First-principles data

crystal  system  functional  remark  log₁₀ of the net reaction rate per surface site (s⁻¹) at 150 °C, side reactions ignored  log₁₀ of the net reaction rate per surface site (s⁻¹) at 250 °C, side reactions ignored  log₁₀ of the net reaction rate per surface site (s⁻¹) at 350 °C, side reactions ignored  log₁₀ of the net reaction rate per surface site (s⁻¹) at 450 °C, side reactions ignored
amorphous SiO2 surface bearing 4.1 OH groups per nm²  reaction C2H6ClOSi* + H* → C2H7ClOSi at a full inhibitor layer of dichlorodimethylsilane (bound by SiMe2Cl2 + H* → SiC2H6Cl* + HCl; 2.8 per nm²), cell footprint 1.45 nm²  transition-state theory on r²SCAN+rVV10  this method missed its lab check on layers' densities and losses; one patch of a glass that a learned potential made; the loss may only thin the layer; the slab has a lower form  -10.3  -5.6  -2.7  -0.6